First-principles data

Crystal	System	Method	Remark	C_Q(¹⁷O) [MHz]
low-density amorphous InGaZnO₄ (5.53 g/cm³)	O atom (bonded to 1 In, 1 Ga and 1 Zn; 1.81 Å from the defect) at interstitial H (charge +1; as a hydroxyl; nearest metals In at 2.6 Å, In at 2.6 Å, Ga at 2.8 Å, Zn at 3.1 Å and In at 3.1 Å)	LAK on r2SCAN geometries	such values missed their lab check; a learned potential made the glass; includes a lasting rearrangement of the glass	-4.46